Cu3N (Pm-3m); rSCAN; calculated largest gap near EF: 0.254 eV; calculated E_LUMO − E_HOMO: 0.254 eV; vs observed: band gap 1.75 eV
GaIn3Zn4Mg2O12 (Pm); MACE-MPA-0+D3(BJ) (machine-learned potential); shear modulus (VRH average): 36.41 GPa; polycrystalline Young's modulus (Hill): 99.60 GPa; highest Gamma-point phonon wavenumber of the calculated cell: 744.6 cm^-1; energy of mixing ΔE_mix (reference states: MgZn2In2O6 and MgZn2Ga2O6, both in space group R3m): 47.65 meV per atom; Poisson's ratio from the Hill-averaged bulk and shear moduli: 0.368; longitudinal sound speed in the polycrystalline material: 5.636 km/s